Calculated properties

Ga₃InTa₁₂C₈Sb (P3m1) | DFT-r2SCAN | net magnetic moment μ: 0.00 μB per atom
ZrNbSe (P4/nmm) | r2SCAN+rVV10 | enthalpy of formation: -0.96 eV per atom
Sr2Si5N8 (Pnma) | r2SCAN+rVV10 | shear modulus: 103 GPa | Young modulus: 256 GPa
PtPa₃ (P4₂/mcm) | DFT-r2SCAN | maximum local magnetic moment: 0.69 μB | μ0M: 0.16 T | absolute spin polarisation at the Fermi level: 4 % | E(lowest non-FM order) − E(FM): -61.1 meV per magnetic atom
FeZr₂ (I4/mcm) | DFT-r2SCAN | crystallographic density Dx: 6.94 g/cc | energy relative to the most stable decomposition products: 113 meV/atom | cohesive energy per atom: 5.33 eV per atom | density of states at the Fermi level: 1.25 per eV per atom
LiZnGaAs2 (P-4m2) | DFT-HSE06 | calculated E_gap: 1.07 eV
InTe₃ (Cmcm) | r2SCAN+rVV10 | volume: 30.7 A^3/atom
AgNi2AlO6 (C2/m) | DFT-r2SCAN | shear modulus: 37 GPa | Young modulus: 99 GPa
AgNb₃ (P4/nmm), (001)-oriented surface | DFT-r2SCAN | γ_surf: 1.04 J m-2
LiZnGeVN₄ (I4̄) | DFT-HSE06 | calculated min. direct gap: 3.04 eV | calculated band gap including spin-orbit coupling: 2.69 eV
Cd₃HgTe₄ (I4̄2m), (102)-oriented surface | the study of adsorption in HSE06+D4 (starting from r2SCAN+rVV10's structures) | adsorption energy ΔE_O calculated with HSE06+D4: 2.24 eV | adsorption energy ΔE_S calculated with HSE06+D4: 0.65 eV | E_ads(O) − E_ads(S) (HSE06+D4): 1.59 eV
Zn₄Mg₁₅O₁₉ (R3̄) | G₀W₀@r2SCAN, before the exciton | one-shot GW bandgap before subtracting the exciton binding energy: 6.11 eV
NaTiSe4 (P21/c) | DFT-HSE06 | calculated min. direct gap: 1.72 eV
Hf₁₃C₈N₃S₃ (P3m1), (0001)-oriented surface | DFT-r2SCAN | γ_surf: 0.04 J m-2
Ni₇MgGe₄O₁₆ (R3̄m), (101̄7)-oriented surface | DFT-r2SCAN (remark: may be polar) | γ_surf: 1.76 J m-2
La2Y68Hf3Mo11O144 (P1) | DFT-r2SCAN | volume: 13.5 A^3/atom
Ca2Ni9B (P6/mmm) | DFT-r2SCAN | lowest plasma frequency ωp along any direction: 2.40 eV | largest principal value of the plasma frequency tensor: 3.09 eV | plasma frequency along the a axis: 3.09 eV | unscreened plasma frequency along b: 3.09 eV | ωp,c: 2.40 eV | root-mean-square band velocity at EF: 2.52 10⁵ m/s
GaOF (Pmmn), (001)-oriented surface | band alignment in G0W0 (on r2SCAN's bands) | G0W0 ionization potential: 9.84 eV | electron affinity χ of the lowest-energy surface from G_0W_0: 4.04 eV
FeGe₁₆Si₆O₄₈P (C2) | HSEsol | volume: 13.3 A^3/atom
La₂₃PdO₄₈ (Pm) | DFT-r2SCAN | volume: 15.5 A^3/atom
ZrSi2N4 (R-3m) | DFT-r2SCAN | net magnetic moment μ: 0.00 μB per atom
In₃ZnP₄ (P4̄3m) | r2SCAN+rVV10 | shear modulus: 24 GPa | Young modulus: 65 GPa
SiC (Pbam) | DFT-r2SCAN | enthalpy of formation: -0.24 eV per atom [measured: SiC (phase not stated): formation enthalpy = -15 kcal/mol (298 K)]
BiNiZr (F4̄3m) | DFT-r2SCAN | shear modulus: 44 GPa | Young modulus: 116 GPa